Simulation summary

•Si≡C3 defect near the interface of SiO2 on polar-face 4H-SiC in model 3, 0.6 Å into the 4H-SiC from interface 1, the Si face, (0001), of 4H-SiC against SiO2, total charge +1, reaction: Si-H → bare Si + H in a nearby bond
functional: HSE06 hybrid DFT
remark: one path at one site in one model; the bonds that change differ from those named; this method missed its lab check
energy of the transition state relative to the neutral passivated site alone and a hole at the valence edge of 4H-SiC: 1.98 eV
energy of the final state relative to the neutral passivated site alone and a hole at the valence edge of 4H-SiC: 1.00 eV